Within hybrid DFT (HSE06), a neutral Au vacancy in NiAu3As8 (R-3) (24-atom cell) is found to have a density of states within about 0.4 eV of the Fermi level of 0.325 states/eV per atom.

Within DFT-PBEsol, Sb substituting for Ti in Ti2AlN (P63/mmc) (1 in 16) is found to have a density of states within about 0.4 eV of the Fermi level of 0.446 states/eV per atom.

A neutral Re-on-Se antisite (next to 3 Mo) in Mo3ReS4Se4 (Imm2) (24-atom cell) was studied in r²SCAN+rVV10, where its density of states within about 0.4 eV of the Fermi level equals 0.464 states/eV per atom.

Sb replacing Sn (site 1 of 4) in Au-Cu-Sn compound Au$_3$CuSn$_4$ (P$\bar{3}$m1, No. 164) (1 out of 24) was studied in DFT (LDA), where its density of states within about 0.4 eV of the Fermi level equals 0.363 states/eV per atom.

A neutral Ca interstitial in SrCa2Ag9 (C2/m) (36-atom cell) was studied in optB88-vdW, where its density of states within about 0.4 eV of the Fermi level equals 0.455 states/eV per atom.

MnB2 (P6/mmm) was studied in DFT-PBEsol, where its density of states within about 0.4 eV of the Fermi level equals 0.267 states/eV per atom and its largest spin moment on one atom equals 2.182 μB. As measured, MnB2 (P6/mmm) has an ordered moment of 2.6 μB (for Mn, 77 K).

Within DFT (r2SCAN), the Sc-Co-Al compound Sc$_2$CoAl$_3$ (P6$_3$/mmc, No. 194) is found to have a density of states within about 0.4 eV of the Fermi level of 0.634 states/eV per atom.

Al replacing Si in iron iridium cobalt silicide Fe$_4$IrCoSi$_2$ (P$\bar{4}$m2, No. 115) (1 out of 8) was studied in DFT-PBEsol (remark: doubtful: the average over energy may be far from the value at the Fermi level itself, and can even change the other way), where its density of states within about 0.4 eV of the Fermi level equals 0.576 states/eV per atom and its spin polarisation near the Fermi level equals -9.54 %.